First-principles data

crystal  symmetry  functional  result
Y2Rh5Zn2In  P4/mbm  r2SCAN  nearest neighbours (Rh–Zn) 2.48 Å; nearest neighbours (Y–Zn) 2.74 Å; nearest neighbours (Rh–In) 2.78 Å
Rb2Au2ZrSe4  C222  r2SCAN+rVV10  nearest neighbours (Zr–Se) 2.56 Å; nearest neighbours (Au–Se) 2.64 Å; nearest neighbours (Rb–Se) 3.56 Å
MgAgAu2Al2  P-3m1  r2SCAN  nearest neighbours (Au–Al) 2.61 Å; nearest neighbours (Ag–Al) 2.88 Å; nearest neighbours (Mg–Ag) 2.88 Å
Sr2Cu4Al5  Fmmm  r2SCAN  nearest neighbours (Cu–Al) 2.49 Å; nearest neighbours (Sr–Cu) 3.16 Å
TlZnSbF6  P3  r2SCAN  nearest neighbours (Zn–F) 1.97 Å; nearest neighbours (Sb–F) 2.05 Å; nearest neighbours (Tl–F) 2.65 Å
Y3Co3Al4  Pnma  r2SCAN  nearest neighbours (Co–Al) 2.44 Å; nearest neighbours (Y–Co) 2.70 Å
Co3Ni2  R-3m  r2SCAN  nearest neighbours (Co–Co) 2.45 Å; nearest neighbours (Ni–Ni) 2.46 Å
ScCr2HfS6  R3  r2SCAN  nearest neighbours (Cr–S) 2.45 Å; nearest neighbours (Hf–S) 2.52 Å; nearest neighbours (Sc–S) 2.55 Å
La2ZnGe2  C2/m  r2SCAN  nearest neighbours (Zn–Ge) 2.44 Å; nearest neighbours (La–Ge) 3.13 Å
FePd3  Imm2  r2SCAN  nearest neighbours (Fe–Pd) 2.58 Å
U3Fe2Ge7  Cmmm  r2SCAN  nearest neighbours (Fe–Ge) 2.31 Å; nearest neighbours (U–Ge) 2.97 Å
SrSmCuSe2S  Cmcm  r2SCAN  nearest neighbours (Cu–S) 2.42 Å; nearest neighbours (Cu–Se) 2.46 Å; nearest neighbours (Sm–S) 2.80 Å; nearest neighbours (Sr–S) 3.03 Å
Na3Sn4Cl12  Im-3  r2SCAN+rVV10  nearest neighbours (Na–Cl) 2.75 Å; nearest neighbours (Sn–Cl) 2.75 Å
Ca3Pd4Sn2P2  P-3m1  r2SCAN  nearest neighbours (Pd–P) 2.54 Å; nearest neighbours (Pd–Sn) 2.72 Å; nearest neighbours (Ca–Pd) 2.88 Å
La3Ga4Ge4  Immm  r2SCAN  nearest neighbours (Ga–Ge) 2.46 Å; nearest neighbours (La–Ga) 3.31 Å; nearest neighbours (La–Ge) 3.31 Å
C30H28N6NiO4S2  P-1  r2SCAN+rVV10  nearest neighbours (C–S) 1.73 Å; nearest neighbours (N–Ni) 1.91 Å